Calculated properties

[r²SCAN] cubic MgAl2S4 (magnesium thioaluminate) (space group Fd-3m, cubic): high-frequency edge of the phonon DOS = 480 cm-1, highest long-wavelength LO phonon frequency ω_LO = 480 cm-1, average phonon frequency = 270 cm-1, Debye temperature from the mean phonon frequency = 518 K, width of the widest forbidden frequency range between phonon bands = 0 cm-1, energy of zero-point lattice vibrations = 50.2 meV/atom
[r2SCAN+rVV10] rhombohedral Ca6P3N (space group R-3, rhombohedral): high-frequency edge of the phonon DOS = 428 cm-1, highest long-wavelength LO phonon frequency ω_LO = 428 cm-1, average phonon frequency = 213 cm-1, Debye temperature from the mean phonon frequency = 409 K, width of the widest forbidden frequency range between phonon bands = 0 cm-1, energy of zero-point lattice vibrations = 39.6 meV/atom